Calculated properties

## WSiC2 (space group P63mc), point defect B_C (4-fold site), 1 in 16
DFT (PBE) results
lattice constant a: 3.117 Å
lattice parameter c: 11.29 Å
mean dopant-site bond length (CN = 4): 2.103 Å
relative change in volume per atom: 0.727 %

## RuNiCu2Al4 (space group Cmmm), point defect Pd_Cu, 25% Pd
DFT (PBE) results
lattice constant a: 5.816 Å
length of lattice vector b: 8.556 Å
lattice parameter c: 4.250 Å
mean dopant-site bond length (CN = 14): 2.759 Å
relative change in volume per atom: 1.237 %

## AgCuSn (space group I4/mmm)
DFT (PBE) results
lattice constant a: 4.216 Å
lattice parameter c: 12.76 Å
density: 8.493 g cm⁻³
mean NN distance: 2.740 Å
minimum interatomic distance: 2.711 Å

## CdHg3Te4 (space group Pmm2), point defect Ga_Hg (site 1 of 4), 16.7% Ga
DFT (r2SCAN) results
lattice constant a: 4.725 Å
length of lattice vector b: 18.43 Å
lattice parameter c: 6.480 Å
mean dopant-site bond length (CN = 4): 2.721 Å
relative change in volume per atom: -0.527 %

## Mg5Al3 (space group Amm2), point defect Pb_Al (site 2 of 3), 1 in 24
DFT (PBE) results
lattice constant a: 5.037 Å
length of lattice vector b: 6.127 Å
lattice parameter c: 10.57 Å
mean dopant-site bond length (CN = 12): 3.160 Å
relative change in volume per atom: 1.175 %

## CoFe (space group Cmmm)
DFT (PBEsol) results
lattice constant a: 2.783 Å
length of lattice vector b: 3.984 Å
lattice parameter c: 3.944 Å

## Ta3VO10 (space group Amm2)
DFT (r2SCAN) results
lattice constant a: 6.998 Å
length of lattice vector b: 7.027 Å
lattice parameter c: 9.248 Å

## δ′-NbN (space group P63/mmc)
DFT (PBE) results
lattice constant a: 2.982 Å
lattice parameter c: 5.566 Å
observed: a = 2.968, c = 5.548 Å (hexagonal)

## MgZnTe2 (space group Cm)
DFT (PBEsol) results
lattice constant a: 7.631 Å
length of lattice vector b: 4.406 Å
lattice parameter c: 7.714 Å
density: 4.678 g cm⁻³
mean NN distance: 2.671 Å
mean interatomic distance between zinc and its 4 nearest neighbouring atoms: 2.664 Å

## GaAlInP3 (space group P3m1)
DFT (PBEsol) results
lattice constant a: 3.957 Å
lattice parameter c: 9.700 Å

## MnFe2Ni3 (space group P2/m)
DFT (PBEsol) results
lattice constant a: 4.318 Å
length of lattice vector b: 2.464 Å
lattice parameter c: 6.085 Å
density: 8.790 g cm⁻³
mean NN distance: 2.449 Å
conventional-cell β: 90.55 deg

## LaScY2O6 (space group R3)
DFT (PBE) results
lattice constant a: 5.798 Å
lattice parameter c: 15.16 Å
density: 5.166 g cm⁻³
mean NN distance: 2.204 Å
mean interatomic distance between yttrium and its 6 nearest neighbouring atoms: 2.294 Å

## CuPt-ordered GaAlAs2 (space group R3m), Hg substituting for Al, 1 in 7
DFT (PBE) results
lattice constant a: 4.069 Å
lattice parameter c: 20.06 Å
mean dopant-site bond length (CN = 4): 2.628 Å
relative change in volume per atom: 1.543 %

## L12 MnPt3
DFT (PBE) results
lattice constant a: 3.928 Å
observed: a = 3.9 Å (cP4)

## SnSi7 (space group Cm)
DFT (PBEsol) results
lattice constant a: 14.61 Å
length of lattice vector b: 3.923 Å
lattice parameter c: 6.787 Å
density: 3.034 g cm⁻³
mean NN distance: 2.377 Å
mean interatomic distance between tin and its 4 nearest neighbouring atoms: 2.525 Å

## Sb4Se3Te3 (space group Pm)
PBE+D3(BJ) results
lattice constant a: 7.188 Å
length of lattice vector b: 4.152 Å
lattice parameter c: 10.05 Å